Simulation summary

At the r²SCAN+rVV10 level, HfTi3N2 (Amm2) shows a density of 7.47 g/cm³, an energy above competing phases of 29 meV/atom, a cohesive energy of 6.63 eV/atom and a states at Fermi level of 0.45 per eV per atom.
At the r²SCAN+U level, Zn11Mn6Fe6O32 (C2/m) shows a density of 5.43 g/cm³ and an energy above competing phases of 20 meV/atom.
According to r2SCAN meta-GGA, GeB2O4 (Ama2) has a density of 4.14 g/cm³, an energy above competing phases of 127 meV/atom and a cohesive energy of 6.03 eV/atom.
At the r²SCAN+D4 level, high-temperature monoclinic bismuth phosphate shows a density of 6.30 g/cm³. Experiment gives BiPO4 (P21/m) a density of 6.323 g/cm³.
At the r2SCAN meta-GGA level, Cs2H (P4_2/mnm) shows a density of 2.91 g/cm³, an energy above competing phases of 87 meV/atom, a cohesive energy of 1.32 eV/atom and a states at Fermi level of 0.33 per eV per atom.
According to r2SCAN meta-GGA, CsZn4(BO3)3 (P2/c) has a density of 4.26 g/cm³, an energy above competing phases of 2 meV/atom and a cohesive energy of 5.12 eV/atom.
At the r2SCAN meta-GGA level, ZrAl (P6_3/mmc) shows a density of 5.14 g/cm³, an energy above competing phases of 0 meV/atom, a cohesive energy of 5.18 eV/atom and a states at Fermi level of 0.42 per eV per atom. As measured, ZrAl (Cmcm) has a density of 5.02 g/cm³ (X-ray density, Guinier X-ray diffraction).
At the r2SCAN meta-GGA level, barium carbide (P4_2/mnm) shows a density of 3.61 g/cm³, an energy above competing phases of 106 meV/atom and a cohesive energy of 5.79 eV/atom. In experiments on BaC2 (tetragonal, I4/mmm), the density is 3.895 g/cm³ (X-ray).
According to r²SCAN+rVV10, Mg8Al11Sn8As27 (I-4) has a density of 4.20 g/cm³ and a cohesive energy of 3.53 eV/atom.
According to r2SCAN meta-GGA, Mg63Zn8GeN48 (P3) has a density of 3.12 g/cm³, an energy above competing phases of 68 meV/atom and a cohesive energy of 3.71 eV/atom.
According to r²SCAN+rVV10, AgAlSeS (Pna2_1) has a density of 4.53 g/cm³, an energy above competing phases of 9 meV/atom and a cohesive energy of 3.96 eV/atom.
According to r²SCAN+rVV10, KInTe2 (I4/mcm) has a density of 5.01 g/cm³ and a cohesive energy of 3.03 eV/atom.
According to optB86b-vdW, β-tin monosulfide has a density of 5.22 g/cm³ and an energy above competing phases of 11 meV/atom. As measured, SnS (herzenbergite, Pnma) has a density of 5.22 g/cm³.
According to r2SCAN meta-GGA, CuAlTe2 (I-42d) has a density of 5.24 g/cm³, an energy above competing phases of -37 meV/atom and a cohesive energy of 3.43 eV/atom. Experiment gives CuAlTe2 (I-42d) a density of 5.5 g/cm³ (chalcopyrite).
At the r2SCAN meta-GGA level, L12 Ag3Au (Pm-3m) shows a density of 12.46 g/cm³, an energy above competing phases of -4 meV/atom, a cohesive energy of 3.06 eV/atom and a states at Fermi level of 0.25 per eV per atom.
At the r2SCAN meta-GGA level, Mg2Ti3Pt23 (P4mm) shows a density of 18.34 g/cm³, an energy above competing phases of 14 meV/atom, a cohesive energy of 5.91 eV/atom and a states at Fermi level of 0.78 per eV per atom.
At the r2SCAN meta-GGA level, CdNiTi2O7 (Cmcm) shows a density of 5.79 g/cm³, an energy above competing phases of 65 meV/atom and a cohesive energy of 5.43 eV/atom.
At the r²SCAN+D4 level, LiC6H4O3N·H2O (P2_1/c) shows a density of 1.60 g/cm³ and an energy above competing phases of 257 meV/atom.
At the r²SCAN+rVV10 level, Ca6Bi2S9 (P-3m1) shows a density of 3.86 g/cm³, an energy above competing phases of 16 meV/atom and a cohesive energy of 4.58 eV/atom.
According to r2SCAN meta-GGA, magnesium molybdate (Cmcm) has a density of 3.90 g/cm³, an energy above competing phases of 8 meV/atom and a cohesive energy of 5.60 eV/atom.
At the vdW-DF-cx level, BaSrPt (R-3m) shows a density of 5.88 g/cm³, an energy above competing phases of 39 meV/atom and a states at Fermi level of 0.37 per eV per atom.
According to r2SCAN meta-GGA, angelellite (Fe4O3(AsO4)2) (P-1) has a density of 4.81 g/cm³, an energy above competing phases of 0 meV/atom and a cohesive energy of 4.80 eV/atom. Experimentally, it has a density of 4.862 g/cm³ (angelellite, X-ray density from cell).
According to r²SCAN+rVV10, LaCu3 (P2_1/m) has a density of 7.92 g/cm³, an energy above competing phases of 46 meV/atom, a cohesive energy of 4.26 eV/atom and a states at Fermi level of 0.64 per eV per atom.
At the r²SCAN+rVV10 level, Hg2Zn (P6_3/mmc) shows a density of 12.36 g/cm³, a cohesive energy of 0.96 eV/atom and a states at Fermi level of 0.37 per eV per atom.
At the r2SCAN meta-GGA level, Rh6Au2Zn6Te (P-4m2) shows a density of 11.19 g/cm³, a cohesive energy of 3.67 eV/atom and a states at Fermi level of 0.421 per eV per atom.
According to r2SCAN meta-GGA, RaPd2Sn (Pmmn) has a density of 8.55 g/cm³, an energy above competing phases of -52 meV/atom, a cohesive energy of 3.93 eV/atom and a states at Fermi level of 0.55 per eV per atom.
According to r2SCAN meta-GGA, BaGe4O9 (C2) has a density of 5.20 g/cm³, an energy above competing phases of 25 meV/atom and a cohesive energy of 5.15 eV/atom. Measurements on BaGe4O9 (hexagonal) find a density of 5.09 g/cm³.
At the r²SCANh level, Sr16Ti6IrNbO32 (P-1) shows a density of 5.40 g/cm³.
At the r2SCAN meta-GGA level, Cu2SiS3 (Cmc2_1) shows a density of 3.98 g/cm³, an energy above competing phases of 33 meV/atom and a cohesive energy of 4.08 eV/atom. Experiment gives it a density of 3.81 g/cm³ (high-temperature form).
At the r²SCAN+U level, FeIr(BO3)2 (R-3) shows a density of 6.64 g/cm³ and an energy above competing phases of 56 meV/atom.
According to DFT (PBEsol), Ca2Zr3Ge4 (P41212) has a density of 5.69 g/cm³, an energy above competing phases of 58 meV/atom and a states at Fermi level of 0.67 per eV per atom.
At the r2SCAN meta-GGA level, Hf5Os8Ga5 (Cmmm) shows a density of 16.23 g/cm³, a cohesive energy of 6.67 eV/atom and a states at Fermi level of 0.24 per eV per atom.